First-principles data

Task: estimate the MGGAC result for a (110)-oriented surface of Ca2YAg intermetallic (P4mm) (5.2 Å film).
Answer: density of states N(E) averaged over approximately EF ± 0.2 eV 0.860 states/eV per atom

Task: estimate the DFT (r2SCAN) result for Ta substituting for Zr (site 2 of 5) in Hf3Zr5N8 (P3m1) (20% Ta).
Answer: lattice constant a 3.138 Å, lattice parameter c 21.92 Å, mean dopant–neighbour distance over the 6 closest atoms 2.232 Å and volume change per atom -1.769 %

Q: What does DFT-PBEsol give for Na substituting for Ag in FeAgCuO4 (C2/c) (1 in 4)?
A: The density of states N(E) averaged over approximately EF ± 0.4 eV is 0.475 states/eV per atom, the spin polarization P close to the Fermi level is -44.03 %, the total spin magnetic moment of the cell is 7.997 μB and the maximum local spin moment is 1.845 μB.

Q: What does hybrid DFT (HSE06) give for a (0001)-oriented surface of MnPt2Sn4 intermetallic (R-3m) (9.1 Å film)?
A: The density of states N(E) averaged over approximately EF ± 0.2 eV is 0.388 states/eV per atom, the spin polarization P close to the Fermi level is 28.30 % and the maximum local spin moment is 4.312 μB.

Task: estimate the hybrid DFT (HSE06) result for a (001)-oriented surface of WPt2 intermetallic (Cmcm) (4.5 Å film).
Answer: density of states N(E) averaged over approximately EF ± 0.2 eV 0.627 states/eV per atom

Task: estimate the PET-OMat-S+D3(BJ) (machine-learned potential) result for SrCaNI (R-3m).
Answer: average volume per atom 24 Å³ per atom

Task: estimate the hybrid DFT (HSE06) result for Cl substituting for I in CsH2I (Pmmn) (1 in 8) (remark: doubtful: it includes the strain energy of another functional's geometry).
Answer: substitution energy -0.6 eV

Task: estimate the hybrid DFT (HSE06) result for a neutral Se monovacancy (next to 1 Cu and 3 Ti) in copper titanium indium selenide (CuTi4InSe8) (I-4m2) (28-atom cell).
Answer: density of states N(E) averaged over approximately EF ± 0.4 eV 0.040 states/eV per atom, spin polarization P close to the Fermi level 91.84 %, total spin magnetic moment of the cell 8 μB and maximum local spin moment 0.937 μB

Q: What does MACE-MPA-0+D3(BJ) (machine-learned potential) give for Au incorporated on the Zn sublattice in ilmenite-type ZnGeO3 (R-3) (1 in 8)?
A: The substitution energy is 4.8 eV.

Task: estimate the rVV10 result for a neutral O monovacancy in NbOBrI2 (C2) (30-atom cell, from the pure elements) (remark: doubtful: the cell isn't fully relaxed).
Answer: defect formation energy 5.1 eV

Task: estimate the HSE06+D3 result for Al2SeSCl2 (Pm).
Answer: average volume per atom 25 Å³ per atom

Task: estimate the hybrid DFT (HSE06) result for Co2Al5 (P63/mmc).
Answer: density of states N(E) averaged over approximately EF ± 0.4 eV 0.148 states/eV per atom